Computed values

crystal, experimental value, functional, computed widest gap near the Fermi level [eV], computed gap between filled and empty levels [eV]
wurtzite SiC, band gap = 3.2 eV (2H), HSE06, 3.183, 3.183